DFT results

| compound | symmetry | theory | remark | formation energy per atom [eV/atom] |
|---|---|---|---|---|
| Nb2S3Se | P3m1 | DFT (LDA) | - | -1.21 |
| Ti₂NbRu₃ | P4/mmm | BLYP | doubtful: it includes the strain energy of another functional's geometry | -0.54 |
| Al₃Sb₂P | Cmc2₁ | MACE-MPA-0 (machine-learned potential) | - | -0.30 |
| Zr3S | P6322 | SevenNet-l3i5 (machine-learned potential) | doubtful: it relaxed to a cell whose proportions differ from the given one's by over 8% | -0.73 |
| Ag₂InCrF₇ | Imma | PBE+U | - | -2.25 |
| Sr₂PbZrO₆ | Fm3̄m | MS2 | doubtful: it includes the strain energy of another functional's geometry | -2.61 |
| ScGe2SbSe5 | P3m1 | DFT (LDA) | - | -0.69 |
| RbMn₃F₁₀ | Pmma | PBE+U | - | -2.79 |
| Pb₂ZrTiO₆ | P4mm | DFT (r2SCAN) | doubtful: it includes the strain energy of another functional's geometry | -2.69 |
| Gd₃Co₃Ga | Cmcm | PBE+U | - | -0.28 |
| PtCo3Ge2Si2 | Pm | TPSS | doubtful: it includes the strain energy of another functional's geometry | -0.42 |
| KMo₂O₄ | Fd3̄m | DFT (LDA) | not the ground state; doubtful: it includes the strain energy of another functional's geometry | -1.75 |
| Ta₄VN₅ | I4/m | DFT (LDA) | doubtful: it includes the strain energy of another functional's geometry | -1.55 |
| ZnSnO₂ | P4mm | DFT (LDA) | - | -1.25 |
| Na₂LiSbO₄ | P6̄m2 | DFT-PBEsol | doubtful: it includes the strain energy of another functional's geometry | -1.33 |
| SnMoS₄ | P2/m | DFT (LDA) | doubtful: it includes the strain energy of another functional's geometry | -0.56 |